| Crystal | Symmetry | Case | Functional | Remark | Formation energy E_f [eV] |
|---|---|---|---|---|---|
| Sn₃Ge₇Si₆ | Cm | neutral Ge-on-Si antisite defect (site 6 of 6), 48-atom cell, from the pure elements | PET-OMAD-S (machine-learned potential) | - | -0.06 |
| Pt₂Cu₃Al₄ | P2/m | neutral B interstitial, 36-atom cell, from the pure elements | PBEsol | - | 0.62 |
| CdHg3ZnTe5 | Cm | neutral Te vacancy (site 2 of 5), 30-atom cell, from the pure elements | LDA | doubtful: it includes the strain energy of another functional's geometry | 3.05 |
| AgC₄NH₃I | P1̄ | neutral I-site vacancy, 60-atom cell, from the pure elements | HSE06+D3(BJ) | doubtful: it includes the strain energy of another functional's geometry | 3.52 |
| MgYSn₂ | I4̄2m | neutral native Mg interstitial, 32-atom cell, from the pure elements | TM | doubtful: it includes the strain energy of another functional's geometry | 0.80 |
| Ge₆Si₅C₃ | Cm | neutral C-on-Ge antisite defect (site 3 of 6), 28-atom cell, from the pure elements | PBEsol | - | 1.38 |
| Zr₂Zn₃ | P4/mbm | neutral Zn-on-Zr antisite defect, 30-atom cell, Zr-rich | PET-OMAD-S (machine-learned potential) | - | 1.52 |
| Ga₅AlSb₆ | Pm | neutral Ga-on-Sb antisite defect (site 3 of 6), 24-atom cell, from the pure elements | r2SCAN+SOC | doubtful: it includes the strain energy of another functional's geometry | 1.51 |
| Ba₂Au₅As₃ | P4̄m2 | neutral Au-on-Ba antisite defect, 30-atom cell, from the pure elements | PET-OMAD-S (machine-learned potential) | doubtful: the cell isn't fully relaxed | 3.40 |
| Zr₄Mo₄CN₇ | Pm | neutral Mo-site vacancy (site 1 of 4), 32-atom cell, from the pure elements | r2SCAN+rVV10 | - | 0.40 |
| Bi₂InSe₄I | C2/m | neutral Se-on-Bi antisite defect, 24-atom cell, from the pure elements | WC | doubtful: it includes the strain energy of another functional's geometry | 2.23 |
| CaBi2O6 | P-31m | neutral O vacancy, 27-atom cell, from the pure elements | MS-B86bl | doubtful: it includes the strain energy of another functional's geometry | 1.44 |
| Ba₂H₃I | P3̄m1 | neutral Ba-site vacancy, 24-atom cell, from the pure elements | SevenNet-l3i5 (machine-learned potential) | - | 3.41 |
| Nb₃Mo₃AgAl | R3 | neutral Nb-on-Mo antisite defect, 32-atom cell, from the pure elements | vdW-DF2 | doubtful: it includes the strain energy of another functional's geometry | 0.22 |
| MgMnO₂ | C2/m | neutral Li interstitial, 32-atom cell, from the pure elements | PBEsol | - | 2.73 |
| Pd₃Au₁₂In | P4/mmm | neutral In-on-Pd antisite defect (site 1 of 2), 32-atom cell, from the pure elements | SevenNet-0 (machine-learned potential) | - | -0.35 |
| CaAlB₃O₇ | Cmme | neutral Ca-site vacancy, 48-atom cell, from the pure elements | MACE-MPA-0 (machine-learned potential) | - | 9.05 |
| CoPtNi3Al3 | P4mm | neutral Co vacancy, 32-atom cell, from the pure elements | PBEsol | - | 1.28 |
| MgRh₂PdB | P4/mmm | neutral Rh-on-Mg antisite defect, 30-atom cell, from the pure elements | HSE06 | doubtful: it includes the strain energy of another functional's geometry | 2.65 |
| Pt2Ni2GeSi | P4mm | neutral Ge-on-Ni antisite, 24-atom cell, from the pure elements | PBEsol | - | 3.36 |
| PtPbAsO₆ | P312 | neutral native As interstitial, 27-atom cell, from the pure elements | PBEsol | doubtful | 0.13 |
| AgPbSeF | P4/nmm | neutral Se vacancy, 32-atom cell, from the pure elements | PET-OMAD-S (machine-learned potential) | - | 1.94 |
| Al₂S₃ | R3̄ | neutral Al-site vacancy (site 2 of 3), 70-atom cell, Al-rich | r2SCAN | - | 6.76 |
| Ga₂Al₂N₃As | Cm | neutral Al-on-Ga antisite defect (site 4 of 4), 32-atom cell, from the pure elements | HSE06 | doubtful: it includes the strain energy of another functional's geometry | -1.17 |